Calculated properties

## a-In–Ga–Zn–O with cation ratio In:Ga:Zn = 2:1:1, O atom (neighbours Zn at 2.02 Å (which has 4 O), In at 2.08 Å (4 O), In at 2.11 Å (4 O), In at 2.25 Å (6 O); 2.39 Å from the defect) at an O vacancy (charge +1; the missing O was bonded to 3 In and 1 Zn; nearest metals In at 1.4 Å, In at 2.5 Å, In at 2.6 Å, Zn at 2.6 Å and Zn at 3.6 Å)
HSE06 on r2SCAN geometries results
remark: a learned potential made the glass; it may ionize in a larger cell; this form is never the stable one in HSE06
net s spin on the atom (in its PAW sphere): 0.012 electrons
net p spin on the atom (in its PAW sphere): 0.050 electrons

## low-density amorphous InGaZnO₄ (5.53 g/cm³), O atom (neighbours Ga at 1.82 Å (which has 4 O), Zn at 1.96 Å (4 O), In at 2.05 Å (5 O)), defect-free, melt-quenched sample 2, broadened by 1 eV, energy scale aligned to the experimental peak of ZnO
r2SCAN with half a core hole results
remark: such values missed their lab check; a learned potential made the glass
onset of the O K-edge absorption (where the cross-section reaches 0.25 Mb): 532.15 eV
centroid of the O K-edge absorption (over 528 to 548 eV): 538.93 eV
peak energy of the O K-edge absorption (1st of 3 peaks): 534.9 eV
peak energy of the O K-edge absorption (2nd of 3 peaks): 538.3 eV
peak energy of the O K-edge absorption (3rd of 3 peaks): 545.6 eV

## 4H-SiC(0001), with one H on each top Si atom, etch step (*C)3SiH + HF(g) + HF(g) → (*C)3SiF + HF(g) + H2(g) (HF replacing H, with a second HF as the proton's relay), 0.98 nm² cell
r2SCAN+rVV10 results
remark: on the hexagonally stacked one of this polytype's two terraces
zero-point correction to the activation barrier (from the adsorbed state): -0.07 eV
zero-point correction to the transition-state energy (relative to the separated reactants): 0.04 eV
zero-point correction to the co-adsorption energy of both molecules before reaction: 0.10 eV
zero-point correction to the reaction energy (from the separated reactants to the separated products): -0.13 eV

## PCl₃ on Si(111) whose top Si atoms each carry one H, 0.87 intact molecules per nm²
rev-vdW-DF2//r2SCAN+rVV10 results
remark: not checked against measurements
adsorption energy (negative if bound): -0.33 eV

## amorphous Al₂O₃ with 7.2 OH groups/nm², surface Al atom (bonded to 4 O, and to C of the adsorbate; 1.4 Å below the adsorbate-free surface's top heavy atom) beside reacted C2H2 (turned into C2H3O (with OH from the slab, on Al)), θ = 0.90 nm⁻²
HSE06 ΔSCF on r2SCAN+rVV10 geometries results
remark: one small patch, and a learned potential made the glass; the surface is metastable, as it has a lower form; its calibration, in a metal, may not carry over; other products may be lower
core-level Al 2p3/2 binding energy (from the vacuum level of the adsorbate-free surface, calibrated to one measured line): 79.07 eV

## α-cristobalite SiO2(101) with 4.9 single silanols per nm², band of the O-H stretch of hydrogen-bonded OH bonded to Si (the lower in wavenumber of 2 such; one mode per cell) at the reacting site after the step O-H* + Hf(MeCp)2Me(OMe) → O-Hf(MeCp)2(OMe)* + CH4, 1.6 nm² cell
GGA-PBEsol results
remark: not checked against measurements; the product may have lower forms
infrared intensity (per cell, field normal to the surface): 1.6 km/mol

## gas-phase reaction e + SiF₃(O₂CH) → SiF₂(O₂CH) + F⁺ + 2e
PBE0-D3(BJ)//ωB97X-D3(BJ) results
remark: not checked against measurements
thermochemical threshold energy at 0 K: 23.99 eV

## t-HfO₂:Mn (P42/nmc) with 3.12% Mn on the cation sublattice and 1.56% charge-compensating V_O on the O sublattice, zero pressure, one Hf₃₁MnO₆₃ SQS
r2SCAN+rVV10 results
density: 10.367 g/cm³